DFT results

scandium bismuth ruthenium oxide (ScBi₃Ru₂O₉) (C2/m, No. 12), at 15 GPa; HSE06; magnetization M: 0.14 μ_B/atom
PdNi₂CuIn₂ intermetallic (Cmmm, No. 65); PET-OMat-S (machine-learned potential); incompressibility: 104 GPa
sodium barium lanthanum bromide (NaBaLaBr₆) (P3, No. 143), +0.5% equibiaxial strain in (0001); PBEsol; ΔE vs. the undeformed cell: 0.159 meV/atom; half-trace of the in-plane stress tensor (compression negative): 0.190 GPa
manganese gallium silicide (Mn₃Ga₂Si) (Cmmm, No. 65); r²SCAN; density of states N(E) averaged over approximately EF ± 0.2 eV: 0.419 states/eV per atom; spin polarisation in the vicinity of the Fermi level: -17.94 %; polycrystalline shear modulus in the Voigt-Reuss-Hill approximation: 76.74 GPa; Hill Young's modulus EH: 191.8 GPa; maximum atom-resolved spin moment: 2.799 Bohr magnetons; Poisson's ratio (Voigt–Reuss–Hill average): 0.249